At the PBEsol level, NaLaIn2Cl6 (R3) shows a shear modulus (Hill average) of 4.71 GPa, a Young's modulus (Hill average) of 12.84 GPa, an elastic constant C11 of 27.25 GPa, an elastic constant C12 of 19.54 GPa and an elastic constant C13 of 11.59 GPa. According to MACE-MPA-0 (machine-learned potential), Mg3RuNi2In3 (P-62m) has a shear modulus (Hill average) of 26.12 GPa, a Young's modulus (Hill average) of 69.78 GPa, an elastic constant C11 of 119.3 GPa, an elastic constant C12 of 57.63 GPa, an elastic constant C13 of 53.48 GPa and an elastic constant C33 of 82.58 GPa. According to PET-OMat-S (machine-learned potential), Ga5AlP4Bi2 (Pmm2) has a shear modulus (Hill average) of 32.31 GPa, a Young's modulus (Hill average) of 81.51 GPa, a Poisson's ratio (Hill average) of 0.261, a longitudinal speed of sound in a polycrystal of 4.394 km/s, a transverse speed of sound in a polycrystal of 2.498 km/s and an elastic Debye temperature of 284.6 K. According to PET-OMAD-S (machine-learned potential), CaHfSb (P4/nmm) has a shear modulus (Hill average) of 31.52 GPa, a Young's modulus (Hill average) of 80.63 GPa, an elastic constant C11 of 94.71 GPa, an elastic constant C12 of 62.59 GPa, an elastic constant C13 of 31.84 GPa and an elastic constant C33 of 107.0 GPa. According to MACE-MPA-0+D3(BJ) (machine-learned potential), Cu2MgIn2Se5 (Cm) has a shear modulus (Hill average) of 17.51 GPa, a Young's modulus (Hill average) of 47.69 GPa, a Poisson's ratio (Hill average) of 0.362, a longitudinal speed of sound in a polycrystal of 3.934 km/s, a transverse speed of sound in a polycrystal of 1.831 km/s and an elastic Debye temperature of 210.9 K. At the MACE-MPA-0 (machine-learned potential) level, V6PtIn (Pm-3) shows a shear modulus (Hill average) of 60.03 GPa, a Young's modulus (Hill average) of 160.1 GPa, an elastic constant C11 of 251.0 GPa, an elastic constant C12 of 114.8 GPa, an elastic constant C44 of 55.17 GPa and a Poisson's ratio (Hill average) of 0.333. At the PET-MAD-S 1.6 (machine-learned potential) level, IrPd7 (Fm-3m) shows a shear modulus (Hill average) of 64.85 GPa, a Young's modulus (Hill average) of 176.3 GPa, an elastic constant C11 of 257.4 GPa, an elastic constant C12 of 185.0 GPa, an elastic constant C44 of 95.77 GPa and a Poisson's ratio (Hill average) of 0.359. According to SevenNet-l3i5 (machine-learned potential), MoPt2Co (P4/mmm) has a shear modulus (Hill average) of 96.22 GPa, a Young's modulus (Hill average) of 252.2 GPa, an elastic constant C11 of 393.3 GPa, an elastic constant C12 of 121.3 GPa, an elastic constant C13 of 167.4 GPa and an elastic constant C33 of 303.0 GPa. According to MACE-MPA-0 (machine-learned potential), Ti3Ni2Zn3 (P-62m) has a shear modulus (Hill average) of 45.08 GPa, a Young's modulus (Hill average) of 119.6 GPa, an elastic constant C11 of 180.1 GPa, an elastic constant C12 of 87.23 GPa, an elastic constant C13 of 92.07 GPa and an elastic constant C33 of 141.4 GPa. At the LDA level, CdZn3O4 (P-4m2) shows a shear modulus (Hill average) of 30.99 GPa, a Young's modulus (Hill average) of 86.84 GPa, an elastic constant C11 of 204.7 GPa, an elastic constant C12 of 94.20 GPa and an elastic constant C13 of 136.4 GPa. According to r²SCAN, Sn5SSe2Te2 (R3m) has a shear modulus (Hill average) of 16.74 GPa, a Young's modulus (Hill average) of 42.64 GPa, an elastic constant C11 of 78.31 GPa, an elastic constant C12 of 22.07 GPa, an elastic constant C13 of 21.42 GPa and an elastic constant C33 of 29.58 GPa. At the MACE-MPA-0 (machine-learned potential) level, NaCaLaBr6 (P3) shows a shear modulus (Hill average) of 11.94 GPa, a Young's modulus (Hill average) of 31.76 GPa, an elastic constant C11 of 43.65 GPa, an elastic constant C12 of 21.04 GPa, an elastic constant C13 of 27.40 GPa and an elastic constant C33 of 41.12 GPa. According to MACE-MPA-0 (machine-learned potential), La3Y3In3Mg2Al (Imm2) has a shear modulus (Hill average) of 22.73 GPa, a Young's modulus (Hill average) of 59.22 GPa, a Poisson's ratio (Hill average) of 0.303, a longitudinal speed of sound in a polycrystal of 3.865 km/s, a transverse speed of sound in a polycrystal of 2.056 km/s and an elastic Debye temperature of 224.2 K. At the MACE-MPA-0 (machine-learned potential) level, MgCd2Ti3Ru3Ir3 (Imm2) shows a shear modulus (Hill average) of 67.56 GPa, a Young's modulus (Hill average) of 180.9 GPa, a highest zone-centre vibration of the computed cell of 329.1 cm⁻¹, an energy of mixing from MgTiRuIr and CdTiRuIr in the F-43m structure of -8.724 meV/atom, a Poisson's ratio (Hill average) of 0.339 and a longitudinal speed of sound in a polycrystal of 4.929 km/s. At the MACE-MPA-0 (machine-learned potential) level, Ir2Rh3Al5 (P4/mmm) shows a shear modulus (Hill average) of 107.2 GPa, a Young's modulus (Hill average) of 277.3 GPa, an elastic constant C11 of 345.3 GPa, an elastic constant C12 of 163.7 GPa, an elastic constant C13 of 168.7 GPa and an elastic constant C33 of 327.8 GPa. According to PET-OMat-S (machine-learned potential), Sc3Ir2Sn3 (P-62m) has a shear modulus (Hill average) of 52.66 GPa, a Young's modulus (Hill average) of 134.6 GPa, an elastic constant C11 of 172.7 GPa, an elastic constant C12 of 80.50 GPa, an elastic constant C13 of 65.95 GPa and an elastic constant C33 of 144.9 GPa. According to PET-OMAD-S (machine-learned potential), BeGePAs (I212121) has a shear modulus (Hill average) of 51.31 GPa, a Young's modulus (Hill average) of 126.2 GPa, a Poisson's ratio (Hill average) of 0.229, a longitudinal speed of sound in a polycrystal of 5.872 km/s, a transverse speed of sound in a polycrystal of 3.480 km/s and an elastic Debye temperature of 434.8 K. At the PET-OMAD-S (machine-learned potential) level, Li2ZnAsS4 (I-42m) (remark: doubtful: the cell is unstable against strain in DFT) shows a shear modulus (Hill average) of 10.85 GPa, a Young's modulus (Hill average) of 30.08 GPa, an elastic constant C11 of 60.31 GPa, an elastic constant C12 of 44.39 GPa, an elastic constant C13 of 33.41 GPa and an elastic constant C33 of 55.76 GPa. At the SevenNet-0 (machine-learned potential) level, MgCd2ZnS4 (Pm) shows a shear modulus (Hill average) of 19.46 GPa, a Young's modulus (Hill average) of 52.26 GPa, a Poisson's ratio (Hill average) of 0.343, a longitudinal speed of sound in a polycrystal of 4.596 km/s, a transverse speed of sound in a polycrystal of 2.250 km/s and an elastic Debye temperature of 261.2 K. According to PET-MAD-S 1.6 (machine-learned potential), Zn4Hg2Se4TeS (Cm) has a shear modulus (Hill average) of 21.31 GPa, a Young's modulus (Hill average) of 56.36 GPa, a Poisson's ratio (Hill average) of 0.323, a longitudinal speed of sound in a polycrystal of 3.612 km/s, a transverse speed of sound in a polycrystal of 1.849 km/s and an elastic Debye temperature of 210.1 K. According to r²SCAN, SrRuIrO6 (P312) (remark: doubtful) has a shear modulus (Hill average) of 40.09 GPa, a Young's modulus (Hill average) of 106.4 GPa, an elastic constant C11 of 225.1 GPa, an elastic constant C12 of 135.7 GPa, an elastic constant C13 of 60.92 GPa and an elastic constant C33 of 95.08 GPa. At the HSE06 level, MgTlO6Br (P312) shows a shear modulus (Hill average) of 49.01 GPa, a Young's modulus (Hill average) of 131.3 GPa, an elastic constant C11 of 252.9 GPa, an elastic constant C12 of 112.5 GPa, an elastic constant C13 of 78.26 GPa and an elastic constant C33 of 200.3 GPa. At the PET-OMat-S (machine-learned potential) level, NiAuBi2 (P-3m1) shows a shear modulus (Hill average) of 25.55 GPa, a Young's modulus (Hill average) of 68.98 GPa, an elastic constant C11 of 109.0 GPa, an elastic constant C12 of 61.15 GPa, an elastic constant C13 of 58.14 GPa and an elastic constant C33 of 117.8 GPa. According to PET-OMat-S (machine-learned potential), K2InBiIBr5 (P1) has a shear modulus (Hill average) of 4.04 GPa, a Young's modulus (Hill average) of 10.92 GPa, a highest zone-centre vibration of the computed cell of 138.8 cm⁻¹, an energy of mixing from K2InBiBr6 and K2InBiI6 in the R3 structure of 1.239 meV/atom, a Poisson's ratio (Hill average) of 0.353 and a longitudinal speed of sound in a polycrystal of 2.198 km/s. According to PET-MAD-S 1.6 (machine-learned potential), Ti2WGe2Si4 (C222) has a shear modulus (Hill average) of 125.5 GPa, a Young's modulus (Hill average) of 292.7 GPa, a Poisson's ratio (Hill average) of 0.167, a longitudinal speed of sound in a polycrystal of 6.708 km/s, a transverse speed of sound in a polycrystal of 4.243 km/s and an elastic Debye temperature of 573.6 K. At the SevenNet-0+D3(BJ) (machine-learned potential) level, Al2Sn2Si2O11 (P-1) shows a shear modulus (Hill average) of 15.97 GPa, a Young's modulus (Hill average) of 41.92 GPa, a highest zone-centre vibration of the computed cell of 969.3 cm⁻¹ and a Poisson's ratio (Hill average) of 0.313. At the MACE-MPA-0 (machine-learned potential) level, Ti6Sn2O (P-3m1) shows a shear modulus (Hill average) of 52.67 GPa, a Young's modulus (Hill average) of 140.0 GPa, an elastic constant C11 of 203.9 GPa, an elastic constant C12 of 105.9 GPa, an elastic constant C13 of 90.88 GPa and an elastic constant C33 of 247.8 GPa. According to MACE-MPA-0 (machine-learned potential), LaTaN2O (Ima2) (remark: doubtful: the cell is unstable against strain in DFT) has a shear modulus (Hill average) of 100.3 GPa, a Young's modulus (Hill average) of 255.9 GPa, a Poisson's ratio (Hill average) of 0.276, a longitudinal speed of sound in a polycrystal of 6.006 km/s, a transverse speed of sound in a polycrystal of 3.340 km/s and an elastic Debye temperature of 465.7 K. At the PBEsol level, CsRbK2Au2Sb2 (Pm) shows a shear modulus (Hill average) of 6.61 GPa, a Young's modulus (Hill average) of 17.54 GPa, a highest zone-centre vibration of the computed cell of 179.8 cm⁻¹, an energy of mixing from RbKAuSb and CsKAuSb in the Ama2 structure of 0.869 meV/atom, a Poisson's ratio (Hill average) of 0.327 and a longitudinal speed of sound in a polycrystal of 2.177 km/s. According to EAM (force field), TaAgCu4 (F-43m) has a shear modulus (Hill average) of 52.09 GPa, a Young's modulus (Hill average) of 137.5 GPa, an elastic constant C11 of 176.3 GPa, an elastic constant C12 of 102.3 GPa, an elastic constant C44 of 65.54 GPa and a Poisson's ratio (Hill average) of 0.320. At the PET-OMat-S (machine-learned potential) level, Hf2CrIn (P4/mmm) shows a shear modulus (Hill average) of 35.61 GPa, a Young's modulus (Hill average) of 96.15 GPa, an elastic constant C11 of 180.1 GPa, an elastic constant C12 of 77.30 GPa, an elastic constant C13 of 97.31 GPa and an elastic constant C33 of 102.6 GPa. At the PET-MAD-S 1.6 (machine-learned potential) level, Ga3Al2P2Sb3 (R3m) shows a shear modulus (Hill average) of 33.91 GPa, a Young's modulus (Hill average) of 85.40 GPa, an elastic constant C11 of 106.7 GPa, an elastic constant C12 of 35.51 GPa, an elastic constant C13 of 31.10 GPa and an elastic constant C33 of 124.0 GPa.